Simulation summary

According to r2SCAN on HSE06 geometries, interstitial Y in Si (charge +1, spin 1, about C3v symmetry, nucleus: Si with 4 Si at 2.31 to 2.55 Å and 1 Y at 2.57 Å, 2.57 Å from the atom with the most spin, mean of 3 alike) (remark: the ground state is unsure; the isotropic part lacks core polarization) has a ²⁹Si isotropic hyperfine coupling constant of -33.7 MHz and a ²⁹Si dipolar hyperfine coupling T (A∥ = a_iso + 2T) of -1.95 MHz. According to DD-PBE0 on HSE06 geometries, F replacing C complexed with a missing Si atom in 4H-SiC [No. 186] (4H polytype, charge +1, spin 1, on the hexagonal site of Si and the quasi-cubic site of C, about Cs symmetry, nucleus: Si with 4 C at 1.83 to 1.91 Å, 1.83 Å from the atom with the most spin, mean of 2 alike, the lower in isotropic coupling's size of 2 such) (remark: the isotropic part lacks core polarization) has a ²⁹Si isotropic hyperfine coupling constant of 11.0 MHz and a ²⁹Si dipolar hyperfine coupling T (A∥ = a_iso + 2T) of -0.30 MHz. According to DD-PBE0 on HSE06 geometries, a missing N atom complexed with interstitial H in beta-Si3N4 (charge -3, spin 1/2, on the N site with 3 Si at a mean 1.74 Å, about Cs symmetry, nucleus: Si with 1 H at 1.57 Å, 3 N at 1.96 to 2.06 Å and 2 Si at 2.38 Å, with the most spin) (remark: the isotropic part lacks core polarization) has a ²⁹Si isotropic hyperfine coupling constant of -813 MHz and a ²⁹Si dipolar hyperfine coupling T (A∥ = a_iso + 2T) of -8.30 MHz.